First-principles data

Q: What does r2SCAN+rVV10, by a search for non-collinear orders give for K3V3O8 in P-3m1?
A: The net moment with spins free to turn is 0.00 μB per formula unit.

Task: estimate the r2SCAN, by a search for non-collinear orders result for MnNi2 in I41/amd.
Answer: net moment with spins free to turn 2.65 μB per formula unit